Calculated properties

Within DFT (PBE), LiNbS3 [R3c] is found to have a cell length a of 6.319 angstrom, a c lattice constant of 17.02 angstrom, a theoretical density of 3.319 g/cc, a nearest-neighbor distance averaged over all atoms of 2.362 angstrom and a minimum nearest-neighbour distance of 2.315 angstrom.
Within PBE0@PBE, the (100) BaClBr surface [P4/nmm, #129] (4.9 Å thick film) is found to have a computed direct gap E_g,dir of 7.238 eV.
Within DFT (PBEsol), a neutral Al-on-Pt antisite in B20 AlPt [P213] (32-atom cell) is found to have an average DOS within approximately ±0.4 eV of the Fermi level of 0.175 states/eV per atom.
Within DFT (PBE), the (10-10) surface of PtBi2 [P31m] (5.8 Å film) is found to have an average DOS within approximately ±0.2 eV of the Fermi level of 0.704 states/eV per atom.
Within PET-OMat-S (machine-learned potential), Mo₂Co₂Ni [I4/mmm, #139] is found to have a lowest zone-center optical phonon frequency (negative if imaginary) of 83.73 1/cm.
Within DFT-LDA, a S_N center in MoN [P6₃/mmc, #194] (substituted fraction x = 1/16) is found to have an average DOS within approximately ±0.4 eV of the Fermi level of 0.470 states/eV per atom.
Hf substituting for Zr (site 3 of 3) in Zr5CN4 [R-3m] (20% Hf) was studied in DFT (PBE), where its average DOS within approximately ±0.4 eV of the Fermi level equals 0.295 states/eV per atom.
A (001) slab of stishovite (SiO₂) [P4₂/mnm, #136] (5.4 Å thick film) was studied in DFT-LDA, where its EA equals 3.91 eV. Experimentally, SiO2 (phase not stated) has an electron affinity of 0.9 eV.